{"formula": "K4SnGeSe2Te2", "sg": "Pm, #6", "xc": "BLYP", "remark": "doubtful: it includes the strain energy of another functional's geometry", "formation energy [eV atom⁻¹]": -0.86}
{"formula": "Ba2CaSe3", "sg": "P-3m1", "xc": "DD-RSH-CAM", "calculated minimum vertical band gap [eV]": 3.693}
{"formula": "VCu", "sg": "P4/mmm, #123", "xc": "optB86b-vdW", "average volume per atom [Å^3/atom]": 12.3}
{"formula": "CoNi3Cu8", "sg": "P-3m1, #164", "xc": "PET-OMat-S (machine-learned potential)", "Voigt–Reuss–Hill shear modulus [GPa]": 65.52, "isotropic Young's modulus in the Voigt–Reuss–Hill (VRH) scheme [GPa]": 173.1, "C11 [GPa]": 276.4, "C12 [GPa]": 117.1, "C13 [GPa]": 92.97, "C33 [GPa]": 288.6}